{"formula": "GaMn2NaSe4", "sg": "Pmn21, no. 31", "xc": "r2SCAN+SOC", "orbital moment of Mn for c-axis magnetisation [μ_B]": 0.013, "orbital moment μ_L of Mn for spins parallel to the a axis [μ_B]": 0.012}